Simulation summary

We ran PBE0-D3(BJ)/SMD//B3LYP-D4 on Si-Si scission by OH⁻(aq) (Si model cluster: Si(OH)3-SiH2SiH3) (extra explicit waters: 3, etchant: 1 M, mechanism: associative) (remark: this method missed its lab check; the change with temperature is unreliable) and found that its lg(k/s⁻¹) per bond from Eyring theory at 80 °C and c(etchant) = 1 mol/L is 4.5. When the reaction (O)2GaMe* + H2O → (O)2Ga(OH)* + CH4 (co-reactant's ligand exchange; following O-H* + GaMe3 → O-GaMe2* + CH4 and then O-H* + O-GaMe2* → (O)2GaMe* + CH4; the grafted Ga is bonded to two O of the surface) on SiO2 (amorphous, OH coverage 4.1 nm⁻²) (simulation box cross-sectional area: 1.45 nm2) is calculated with transition-state theory on HSE06-D3(BJ)//r2SCAN+rVV10 with a CCSD(T) cluster correction (remark: r2SCAN+rVV10 missed its lab check on barriers; one patch of a glass that a learned potential made), the base-10 logarithm of the forward reaction rate constant (s⁻¹) from the adsorbed complex at 400 °C is -0.2. When a Cl atom (in Cl2HSi; bonded to Si; one of 2 alike) of reacted SiHCl3 (split into Cl2HSi (on O) and Cl (on Al)) on a-Al2O3 with F coverage of 7.2 nm⁻² (areal coverage of 0.90 per square nanometer) is calculated with r2SCAN ΔSCF on r2SCAN+rVV10 geometries (remark: its lab check passed, but had no case like this; one small patch, and a learned potential made the glass; the surface is metastable, as it has a lower form; other products may be lower), the BE(Cl 2p3/2) relative to E_vac of the surface prior to adsorption (single-line experimental calibration) is 206.14 eV. When the ligand transfer F* + BCl3 → Cl* + BFCl2, which hands Cl to a top Ba atom (originally bonded to 7 F) on (111)-oriented BaF2 surface (periodic surface cell, 1.48 nm² in area) is calculated with r2SCAN+rVV10 (remark: the saddle may be that of another motion), the zero-point energy correction to the activation barrier, relative to the adsorbed state is 0.00 eV and the zero-point energy correction to the transition-state energy, relative to the separated reactants is 0.03 eV.